compound, symmetry, system, functional, remark, result
rock-salt SnP, Fm-3m, "Sb substituting for Sn, 1 in 16", r²SCAN, -, average DOS within approximately ±0.4 eV of the Fermi level 0.312 states/eV per atom
N3Ti2Zr, P-3m1, -, r²SCAN+rVV10, -, average DOS within approximately ±0.4 eV of the Fermi level 0.373 states/eV per atom
B2Ru3Y, P6/mmm, "Lu replacing Y, 25% Lu", GGA-PBEsol, -, average DOS within approximately ±0.4 eV of the Fermi level 0.657 states/eV per atom
NaBi, P4/mmm, -, PBE+D3(BJ), -, average DOS within approximately ±0.4 eV of the Fermi level 0.363 states/eV per atom
Ta3NiSi4, Pm, "As substituting for Si (next to 2 Ni, 3 Si and 4 Ta), 25% As", GGA-PBE, -, average DOS within approximately ±0.4 eV of the Fermi level 0.483 states/eV per atom
NbWSi4, Cmmm, "neutral Nb-on-W antisite, 36-atom cell", GGA-PBEsol, -, average DOS within approximately ±0.4 eV of the Fermi level 0.266 states/eV per atom
monteponite (CdO), -, "P replacing O, 1 in 16", LDA, -, average DOS within approximately ±0.4 eV of the Fermi level 0.170 states/eV per atom
FeB-type SiZr, -, "neutral Zr monovacancy, 32-atom cell", LDA, -, average DOS within approximately ±0.4 eV of the Fermi level 0.408 states/eV per atom
Ag2Au3Pt5, P1, -, GGA-PBEsol, doubtful, average DOS within approximately ±0.4 eV of the Fermi level 0.726 states/eV per atom; mixing enthalpy with respect to C2/m Au4Ag and C2/m Pt4Ag 37.46 meV/atom
Hf3NZn, Cmcm, "neutral Zn interstitial, 30-atom cell", GGA-PBE, -, average DOS within approximately ±0.4 eV of the Fermi level 0.561 states/eV per atom
CeCu2GeSi, I4mm, "Ni replacing Cu, 25% Ni", r²SCAN, -, average DOS within approximately ±0.4 eV of the Fermi level 1.086 states/eV per atom
ordered SnS1.25Te0.75, Cm, -, revPBE+D3(BJ)+SOC, -, average DOS within approximately ±0.4 eV of the Fermi level 0.200 states/eV per atom
MoN4TaW2, Amm2, "C replacing N (next to 2 Ta and 4 W), 8.33% C", GGA-PBEsol, -, average DOS within approximately ±0.4 eV of the Fermi level 0.408 states/eV per atom
B2Hf, P-3m1, -, r²SCAN, -, average DOS within approximately ±0.4 eV of the Fermi level 0.079 states/eV per atom
Co4CuIrMoW, Pm, -, GGA-PBEsol, -, average DOS within approximately ±0.4 eV of the Fermi level 0.895 states/eV per atom; mixing enthalpy with respect to Amm2 WMoIrCo5 and Amm2 WMoIrCu5 24.36 meV/atom
C2N3Zr5, R-3m, -, GGA-PBEsol, -, average DOS within approximately ±0.4 eV of the Fermi level 0.253 states/eV per atom